Formula & Space group & Case & Theory & Surface energy γ [J m-2] \\
\hline
TaCoSi(012) & #62 & non-spin-polarized & r2SCAN meta-GGA & 3.03 \\
K$_2$B$_2$Se$_7$(10$\bar{1}$) & #15 & - & r2SCAN meta-GGA & 0.15 \\